| Crystal | Symmetry | System | Functional | Remark | Result | lab value |
|---|---|---|---|---|---|---|
| Mn2TiS4 (manganese titanium sulfide) | Cm, No. 8 | ε_biax = +1.6% in the (001) plane | PBEsol+DMFT | - | largest long-lived d-shell local moment in the paramagnetic state 4.366 μ_B; maximum short-time (τ = 0) d-shell moment 4.427 μ_B | - |
| gallium vanadate | P2/c, No. 13 | - | DFT-PBEsol | - | calculated minimum vertical band gap 1.501 eV | - |
| intermetallic Ru3CoPtNi | P4mm, No. 99 | keeping the Fe3CoPtNi lattice | AM05 | - | DOS within ~0.2 eV of EF 1.213 states/eV per atom; spin polarisation near the Fermi level -6.97 %; maximum site-projected spin moment 0.924 μ_B | - |
| intermetallic Ti2V3Mo | R-3m, No. 166 | - | DFT-r2SCAN | - | C33 283.9 GPa; C44 40.51 GPa; νH 0.379; polycrystalline longitudinal elastic wave velocity vl 6.078 km s⁻¹; isotropic aggregate VS 2.688 km s⁻¹; θD^el 364.3 K | - |
| intermetallic La4Ag3Au | P4/mmm, No. 123 | under an applied pressure of 4 GPa | DFT-HSE06 | - | DOS within ~0.2 eV of EF 0.598 states/eV per atom | - |
| CeCuHf2N4 (cerium copper hafnium nitride) | Cmcm, No. 63 | - | MACE-MPA-0 (machine-learned potential) | - | cell volume per atom 12.2 Å^3/atom | - |
| Cd3Se5TeZn3 | P3m1, No. 156 | ε_biax = -0.8% in the (0001) plane | DFT-r2SCAN | - | cell volume per atom 26.5 Å^3/atom | - |
| wurtzite magnesium telluride | - | +3.6% [1-100]/[11-20] shear strain | DFT-PBEsol | - | hole conductivity effective mass (directional harmonic mean) 0.527 m₀; energy difference ΔE with respect to the unstrained lattice 1.465 meV atom⁻¹; shear component of the stress tensor 0.390 GPa | - |
| intermetallic TaW7 | C2/m, No. 12 | - | PET-MAD-S 1.6 (machine-learned potential) | - | Voigt–Reuss–Hill shear modulus 118.0 GPa; Young's modulus (Voigt–Reuss–Hill average) 300.7 GPa; structural energy difference relative to the Immm form -3.23 meV atom⁻¹; νH 0.274; polycrystalline longitudinal elastic wave velocity vl 4.484 km s⁻¹; isotropic aggregate VS 2.502 km s⁻¹ | - |
| Au2CdGeS4 | Pmn21 | +1.6% biaxial strain in the (100) plane | HSEsol | - | calculated minimum vertical band gap 2.228 eV | - |
| WRu4Ag3 | I4/mmm | - | DFT-r2SCAN | - | bulk elastic modulus 207 GPa | - |
| potassium cyanamide | C2/m, No. 12 | - | optB86b-vdW | - | formation energy from the elements -0.62 eV/atom | - |
| Co3Au3Sn2 | Pm | +1% uniaxial strain along [010] | HSE12s | - | DOS within ~0.4 eV of EF 0.248 states/eV per atom; maximum site-projected spin moment 1.987 μ_B | - |
| CmPt2 | Fd-3m, No. 227 | uniaxial strain ∥ [111]: -0.5% | DFT-PBEsol | - | DOS within ~0.2 eV of EF 0.501 states/eV per atom; maximum site-projected spin moment 6.686 μ_B; energy difference ΔE with respect to the unstrained lattice 0.368 meV atom⁻¹; longitudinal stress in uniaxial tension (+) or compression (−) -1.280 GPa | - |
| Hf2OsSi2 | C2/m | - | PET-OMat-S (machine-learned potential) | - | formation energy from the elements -0.81 eV/atom | - |
| Hg3MgSTe3 | R3m | - | MACE-MPA-0 (machine-learned potential) | - | bulk elastic modulus 36 GPa | - |
| intermetallic PtCd4 | Ccce, No. 68 | - | SevenNet-l3i5 (machine-learned potential) | doubtful; without LO-TO splitting | highest Γ-point phonon frequency 168 cm⁻¹ | - |
| HP-Bi2O3 | P31c | - | r²SCAN+rVV10 | - | electron effective mass 0.32 m₀ | - |
| NbCr6Ge6 (niobium chromium germanide) | P6/mmm, No. 191 | - | PET-OMat-S (machine-learned potential) | without LO-TO splitting | highest Γ-point phonon frequency 342 cm⁻¹ | - |
| C2Ga4SSe | I-4, No. 82 | keeping the Al4C2SSe lattice | M06-SX | - | calculated minimum vertical band gap 2.286 eV; hole conductivity effective mass (directional harmonic mean) 0.322 m₀ | - |
| tantalum diarsenide | C2/m, No. 12 | uniaxial strain ∥ [010]: +1.5% | DFT-PBEsol | - | calculated E_gap 0.00 eV | - |
| Ga2Te3 | P61 | - | DFT-r2SCAN | - | hole conductivity effective mass (directional harmonic mean) 0.392 m₀ | Ga2Te3 (α, cubic, F-43m): hole mass = 0.23 m_e |
| ZrRuFeSi (zirconium ruthenium iron silicide) | F-43m, No. 216 | - | B1WC | - | cell volume per atom 13.6 Å^3/atom | - |
| MgCo2AsP | Cm | - | TM | doubtful: it includes the strain energy of another functional's geometry | configurational energy (I4mm ordering taken as zero) -0.303 meV atom⁻¹ | - |